{"formula": "orthorhombic MoPtRh2", "sg": "Amm2", "xc": "DFT (r2SCAN)", "colour CIELAB (L*)": 85, "colour CIELAB (a*)": 0.00, "colour CIELAB (b*)": -4, "colour CIELAB (C*)": 4}
{"formula": "orthorhombic Ca2Pd", "sg": "Pnma", "xc": "DFT (r2SCAN)", "colour CIELAB (L*)": 80, "colour CIELAB (a*)": -1, "colour CIELAB (b*)": 16, "colour CIELAB (C*)": 16}
{"formula": "tetragonal NiRh2W", "sg": "I4/mmm", "xc": "DFT (r2SCAN)", "colour CIELAB (L*)": 81, "colour CIELAB (a*)": 2, "colour CIELAB (b*)": -4, "colour CIELAB (C*)": 4}
{"formula": "tetragonal AgIrZn2", "sg": "P4/mmm", "xc": "DFT (r2SCAN)", "colour CIELAB (L*)": 77, "colour CIELAB (a*)": -1, "colour CIELAB (b*)": 3, "colour CIELAB (C*)": 4}
{"formula": "Mg2InSn2", "sg": "P4/mbm", "xc": "DFT (r2SCAN)", "colour CIELAB (L*)": 91, "colour CIELAB (a*)": 0.00, "colour CIELAB (b*)": 6, "colour CIELAB (C*)": 6}
{"formula": "Y2ScMg6", "sg": "P6/mmm", "xc": "DFT (r2SCAN)", "colour CIELAB (L*)": 84, "colour CIELAB (a*)": -1, "colour CIELAB (b*)": 6, "colour CIELAB (C*)": 6}
{"formula": "trigonal AuSbY", "sg": "P3m1", "xc": "r2SCAN+rVV10", "colour CIELAB (L*)": 73, "colour CIELAB (a*)": -3, "colour CIELAB (b*)": 3, "colour CIELAB (C*)": 4}
{"formula": "tetragonal CoGa5Sr", "sg": "P4/mmm", "xc": "DFT (r2SCAN)", "colour CIELAB (L*)": 84, "colour CIELAB (a*)": 0.00, "colour CIELAB (b*)": 1, "colour CIELAB (C*)": 1}
{"formula": "tetragonal Au7Ca2Ga", "sg": "P-4m2", "xc": "DFT (r2SCAN)", "colour CIELAB (L*)": 81, "colour CIELAB (a*)": 2, "colour CIELAB (b*)": 15, "colour CIELAB (C*)": 16}
{"formula": "tetragonal IrSi3Sr", "sg": "I4mm", "xc": "DFT (r2SCAN)", "colour CIELAB (L*)": 80, "colour CIELAB (a*)": 1, "colour CIELAB (b*)": 11, "colour CIELAB (C*)": 11}
{"formula": "Y2Sc4Si3O2", "sg": "I4/mmm", "xc": "DFT (r2SCAN)", "colour CIELAB (L*)": 71, "colour CIELAB (a*)": 0.00, "colour CIELAB (b*)": 0.00, "colour CIELAB (C*)": 0.00}
{"formula": "tetragonal Ga2LaPd4", "sg": "P42/mnm", "xc": "DFT (r2SCAN)", "colour CIELAB (L*)": 81, "colour CIELAB (a*)": 0.00, "colour CIELAB (b*)": 3, "colour CIELAB (C*)": 3}
{"formula": "rhombohedral In2Zn17", "sg": "R-3m", "xc": "DFT (r2SCAN)", "colour CIELAB (L*)": 95, "colour CIELAB (a*)": 0.00, "colour CIELAB (b*)": 0.00, "colour CIELAB (C*)": 1}
{"formula": "monoclinic GaGe3Sr", "sg": "P21/m", "xc": "DFT (r2SCAN)", "colour CIELAB (L*)": 74, "colour CIELAB (a*)": -2, "colour CIELAB (b*)": -2, "colour CIELAB (C*)": 3}
{"formula": "monoclinic La4S2SiTe", "sg": "P2/m", "xc": "r2SCAN+rVV10", "colour CIELAB (L*)": 58, "colour CIELAB (a*)": 3, "colour CIELAB (b*)": -2, "colour CIELAB (C*)": 4}
{"formula": "Ba2MgGa3", "sg": "Cm", "xc": "DFT (r2SCAN)", "colour CIELAB (L*)": 79, "colour CIELAB (a*)": 0.00, "colour CIELAB (b*)": -3, "colour CIELAB (C*)": 3}